LDA predicts that intermetallic CuYIn (space group P63/mmc, No. 194) (remark: without LO-TO splitting) has a highest-frequency Γ mode without LO–TO splitting of 203 cm^-1.

MACE-MPA-0 (machine-learned potential) gives Y6NbSe12 (space group R-3) a lowest Γ-point phonon frequency excluding acoustic modes (imaginary reported as negative) of -57.69 cm^-1.

DD-RSH-CAM predicts that KMgCuS2 (potassium magnesium copper sulfide) (space group P2/c, No. 13) has a calculated energy band gap of 4.9 eV.

rev-vdW-DF2 predicts that intermetallic Y2Pt3PdGa2 (space group P3m1, No. 156) has a DOS within ~0.2 eV of EF of 0.498 states/eV per atom.

PBEsol predicts that LiNbO3-type ZnTiO3 (space group R3c) (-1.6% uniaxial strain along [1-100]) has a lowest Γ-point phonon frequency excluding acoustic modes (imaginary reported as negative) of 124.0 cm^-1, a relative permittivity εr (electronic contribution, averaged over directions) of 6.151 and a direction-averaged n(0) of 2.480.

PBEsol predicts that Na3Ag2AuCl6 (sodium silver gold chloride) (space group C2/m, No. 12) (remark: doubtful) has a directional harmonic mean hole mass ⟨1/mh*⟩⁻¹ of 2.130 m₀.

M06-SX gives NaPSe2 (space group R3m, No. 160) a calculated smallest direct gap of 1.662 eV.

r²SCAN gives K4ZnSb2 (space group R-3m) (remark: doubtful) a directional harmonic mean hole mass ⟨1/mh*⟩⁻¹ of 1.747 m₀.

r²SCAN gives CsNaHgSe2 (cesium sodium mercury selenide) (space group I-4m2, No. 119) a mean atomic volume of 31 Å3/atom.

HSE06+BSE predicts that cesium magnesium iodide (CsMgI3) (space group P63/mmc, No. 194) has a binding energy of the lowest Q = 0 exciton of 0.795 eV and a refractive index n at 589 nm with electron-hole interaction of 2.128.

PET-OMAD-S (machine-learned potential) predicts that intermetallic MgRh5 (space group R32, No. 155) (external pressure of 12 GPa) (remark: without LO-TO splitting) has a highest-frequency Γ mode without LO–TO splitting of 361 cm^-1.

r²SCAN gives CaAl2Ga2O7 (space group P-1) a maximum zone-centre phonon frequency ω_max of the modelled cell of 887.4 cm^-1 and an energy relative to the composition-weighted average of CaGa4O7 and CaAl4O7 in their C2/c forms of 2.878 meV per atom.

r2SCAN-L predicts that intermetallic AgAl7 (space group P4/mmm, No. 123) has a mean atomic volume of 16 Å3/atom.

r²SCAN gives SrCuCrAs2 (strontium copper chromium arsenide) (space group F222, No. 22) a mean atomic volume of 21 Å3/atom.

r²SCAN gives CaScLiS3 (calcium scandium lithium sulfide) (space group C2/m, No. 12) a lowest Γ-point phonon frequency excluding acoustic modes (imaginary reported as negative) of 97.20 cm^-1, a relative permittivity εr (electronic contribution, averaged over directions) of 5.874 and a direction-averaged n(0) of 2.424.

MS2 predicts that B2 TiRh (space group Pm-3m, No. 221) has an E_form of -0.7 eV/atom. Experiment gives TiRh (phase not stated) a formation enthalpy of -0.741 eV/atom (calorimetry at 1400 K, high-temperature mixing calorimetry).